First-principles data

Formula  Space group  Case  Functional  Remark  Result
thermal ALD cycle MoOCl3 / purge / (CH3)2NNH2 / purge for Mo on Mo(110)  -  doses: 10 Pa for 2 s then 100 Pa for 10 s, with 5 s purges  a mean-field microkinetic model on RPBE//rev-vdW-DF2 (worse than guessing on published processes)  this model missed its lab check; saturation is unsure, as dense layers rebuild the surface; no growth of Mo; that may be false, as this functional puts deposition too far uphill  net Mo growth per cycle (100 °C) 0.00 atoms/nm²; net Mo growth per cycle (300 °C) 0.00 atoms/nm²
self-trapped-hole peroxide state (q = +2) in low-density amorphous InGaZnO4 (ρ = 4.75 g/cm³)  -  arithmetic mean over sites at the VB maximum  DD-PBE0  a learned potential made the glass; not checked against measurements, and a related check on crystals missed  transition level below conduction band (+2/0) 2.56 eV; transition level above valence band (+2/0) 1.59 eV
monoclinic HfO2  P21/c  interstitial silicon (Si_i), most stable configuration on the diffusion path  HSE06  not checked against measurements  relaxation volume (charge +4, Fermi level at the valence band top) 9.7 Å³; relaxation volume (charge +4, Fermi level at the conduction band bottom) 10.0 Å³
OH-covered amorphous SiO2 (4.1 nm⁻²)  -  etch step (*O)2SiF2 + HF(g) + H2O(g) → (*O)SiF3 + *OH + H2O(g) (HF breaking the Si-O back bond, with H2O as the proton's relay), initial bond lengths at one Si site: Si–F 1.58 and 1.58 Å, Si–O 1.59 and 1.61 Å, cell area 1.45 nm²  ωB97M-V//r²SCAN+rVV10  r2SCAN+rVV10 missed its lab check on barriers; a better way to the gas may need less; one patch of a glass that a learned potential made; one site of one small amorphous model; the reference surface relaxed to a lower form; the surface is metastable, as it has a lower form  overall barrier (largest rise from any state to a later one, desorption included) 0.83 eV
elementary step *EtCp + *O → *cyclo[C(CHCH3)CHCHCHCH] + *OH over Ru(0001)  -  -  RPBE//rev-vdW-DF2  not checked against measurements  reaction energy (each species adsorbed separately) 0.19 eV
AlNi  Pm-3m  tungsten diffusion by exchange with a vacancy, on the Al sublattice, in a pair with one Al vacancy  PBEsol on r²SCAN geometries  not checked against measurements  solute-vacancy binding energy (positive if they attract) 0.36 eV
amorphous Si3N4 with 4.3×10¹⁴ cm⁻² NH2 and 4.3×10¹⁴ cm⁻² NH  -  reaction AcOH → OAc* + H* (by O-H scission, opening one of the surface's Si-N bonds; AcOH = acetic acid), 1.16 nm² slab cell, gas phase at 10 Pa  transition-state theory on r²SCAN+rVV10  this method missed its lab check on sticking probabilities; its edge-sharing tetrahedra may be unusually reactive; one patch of a glass that a learned potential made; the slab has a lower form; with estimated vibrations  log10 of the prefactor of the reaction from the adsorbed state in s⁻¹ (250 °C) 13.3; log10 of the rate constant of the reaction from the adsorbed state in s⁻¹ (250 °C) 8.4
N_O in amorphous In-Ga-Zn-O (In:Ga:Zn = 2:1:3)  -  O site with Ga–O = 1.89 Å and In–O = 2.09, 2.19 Å before defect formation, EF = E_CBM, chemical potentials from ½N2 and ½O2  r2SCAN  a learned potential made the glass; not checked against measurements, and a related check on crystals missed; a single hole may be bound too weakly; one site in one model; may include the glass's own relaxation  formation energy (charge 0) 4.42 eV
free-standing TiO2(100) thin film (rutile, P42/mnm, 6 cation layers)  -  (2×2) cell, 3 HF(ads)/54 Å² on each side  one-shot HSE06 on r²SCAN+rVV10 orbitals and geometries  not checked against measurements; sensitive to the arrangement of H; one-shot gaps come out too wide in this compound; the k-mesh can miss a band edge  electron affinity (mean of both faces) 4.44 eV; calculated band gap (counting any surface states) 4.07 eV
Si  -  cerium at a substitutional site (Ce_Si)  r2SCAN  may be far off, from a poor partition  Bader charge of the Ce atom (defect charge +1) 1.37 e; Bader charge of the Ce atom (defect charge 0) 1.38 e; Bader charge of the Ce atom (defect charge -1) 1.39 e
the reaction Ir(cyclo[CCH2CH2CHCHCH2CH2CH])* → Ir* + cyclo[CCH2CH2CHCHCH2CH2CH]* on Ir(111) precovered with 3.9 C per nm²  -  1.03 nm² cell  harmonic transition-state theory on rev-vdW-DF2  this method missed its lab check on clean surfaces' barriers; the layer rearranges into a higher form than its reference, and a lower one may exist; the search may have missed a lower arrangement of the layer; a lower path may have been missed; DFT didn't follow the whole path  log10 of the forward rate constant in s⁻¹ (200 °C) -9.9; log10 of the forward rate constant in s⁻¹ (300 °C) -6.0; log10 of the forward rate constant in s⁻¹ (400 °C) -3.2; log10 of the backward rate constant in s⁻¹ (300 °C, per site at unit coverages) 7.6